## La2Ni4GaSb3 (P-4m2), (112) surface, ending in NiSb over La2Ni2GaSb
r²SCAN results
outer atoms move out from slab middle (Sb): 0.08 Å
outer atoms move out from slab middle (Ni): -0.44 Å

## CoFe7(10-11) surface (R-3m, rhombohedral), outermost layer a half layer of Fe, subsurface Fe, Fe, Fe and Co
r²SCAN results
outer atoms move out from slab middle (Fe): -0.09 Å

## Ir2PuSi2(100) surface (P4/nmm, tetragonal), outermost layer Ir2PuSi2, subsurface Ir2PuSi2
r²SCAN results
outer atoms move out from slab middle (Si): 0.10 Å
outer atoms move out from slab middle (Pu): -0.08 Å

## M'-TaTmO4(11-1) surface, outermost layer O, subsurface 2 O
r²SCAN results
outer atoms move out from slab middle (O): 0.11 Å

## Ti2MoC2 (C2/m), (010) surface, ending in Ti2MoC2 over Ti2MoC2
r²SCAN results
outer atoms move out from slab middle (Ti): -0.11 Å
outer atoms move out from slab middle (Mo): -0.20 Å
outer atoms move out from slab middle (C): 0.06 Å

## Nb5Si3B(10-10) surface (P63/mcm, hexagonal), outermost layer Si, subsurface Nb
r²SCAN results
outer atoms move out from slab middle (Si): -0.02 Å

## 2H-WTe2(0001) surface, outermost layer Te, subsurface W
r2SCAN+rVV10 results
outer atoms move out from slab middle (Te): -0.01 Å

## Sn2Tl2S3(100) surface (C2/c, monoclinic), outermost layer a half layer of S, subsurface TlSn
r2SCAN+rVV10 results
outer atoms move out from slab middle (S): -0.24 Å

## Zr4GeN2 (Cmcm), (100) surface, ending in Zr4GeN2 over Zr4GeN2
r²SCAN results
outer atoms move out from slab middle (Ge): 0.20 Å
outer atoms move out from slab middle (N): -0.27 Å

## RhTe (P63/mmc), (10-10) surface, ending in Te over 2 Rh
r²SCAN results
outer atoms move out from slab middle (Te): -0.11 Å

## tetragonal tungsten bronze Ta5Ba3O15(110) surface, outermost layer a half layer of O, subsurface a half layer of Ba, O, a half layer of O and Ta2O2
r²SCAN results
outer atoms move out from slab middle (O): -0.15 Å

## VSnMnF6(10-10) surface (P-31c, trigonal), outermost layer a half layer of Sn2F4, subsurface MnV
r2SCAN+U results
outer atoms move out from slab middle (Sn): 0.04 Å

## Li9Al4Sn5 (P-3m1), (10-10) surface, ending in Li3AlSn2 over Li3Al2Sn
r²SCAN results
outer atoms move out from slab middle (Al): -0.14 Å
outer atoms move out from slab middle (Sn): 0.05 Å

## TiCu4S4(001) surface (I-42m, tetragonal), outermost layer Cu, subsurface 2 S
r²SCAN results
outer atoms move out from slab middle (Cu): -2.26 Å

## Nb2Ca4O9(001) surface (P21/c, monoclinic), outermost layer a half layer of O, subsurface CaO
r²SCAN results
outer atoms move out from slab middle (O): 0.21 Å

## orthorhombic GaFeO3(100) surface (Pna21, orthorhombic), outermost layer O (out of 3 O), subsurface 2 O (out of 3 O) and Fe2Ga2O3
r2SCAN+U results
outer atoms move out from slab middle (O): 0.11 Å

## NiCaP2O7(001) surface (P-1, triclinic), outermost layer a half layer of O, subsurface a half layer of O and Ca
r2SCAN+U results
outer atoms move out from slab middle (O): -0.31 Å

## Ag2S2O7(001) surface (P-1, triclinic), outermost layer O, subsurface Ag
r²SCAN results
outer atoms move out from slab middle (O): -0.02 Å

## GaCuHf(0001) surface (P63/mmc, hexagonal), outermost layer a half layer of Hf, subsurface CuGa
r²SCAN results
outer atoms move out from slab middle (Hf): -0.32 Å

## tetragonal double perovskite WCdSr2O6(001) surface (I4/m, tetragonal), outermost layer a half layer of Sr, subsurface O
r²SCAN results
outer atoms move out from slab middle (Sr): -0.59 Å

## CuBi2KS4(100) surface (Cmc21, orthorhombic), outermost layer CuBi2KS4, subsurface CuBi2KS4
r²SCAN results
outer atoms move out from slab middle (K): 0.04 Å
outer atoms move out from slab middle (Cu): -0.62 Å
outer atoms move out from slab middle (Bi): -0.14 Å

## SiAsTe3(0001) surface (R-3, rhombohedral), outermost layer 3 Te, subsurface Si
r2SCAN+rVV10 results
outer atoms move out from slab middle (Te): 0.01 Å

## C8H16CoO12 (P-1), (001) surface, ending in H over H and O
r2SCAN+U+rVV10 results
outer atoms move out from slab middle (H): -0.07 Å

## vysotskite (PdS), (101) surface, outermost layer Pd, subsurface 2 S
r²SCAN results
outer atoms move out from slab middle (Pd): -0.29 Å